{"formula": "NH2NH adsorbed on Mo(110) precovered with 1.7 (CH3)3CN per nm²", "case": "1.75 nm² cell", "xc": "r²SCAN+rVV10//rev-vdW-DF2", "remark": "the same calculation in rev-vdW-DF2 missed its lab check on clean surfaces; the clean surface's cell may differ in width", "coverage-induced change in adsorption energy from the clean surface (positive if weaker) [eV]": 0.07}
{"formula": "H2 on the (0001) surface of ruthenium precovered with 13.8 hydrogen atoms per nm²", "case": "1.02 nm² cell", "xc": "rev-vdW-DF2", "remark": "this method missed its lab check on clean surfaces; it may split as it lands", "coverage-induced change in adsorption energy from the clean surface (positive if weaker) [eV]": 0.29}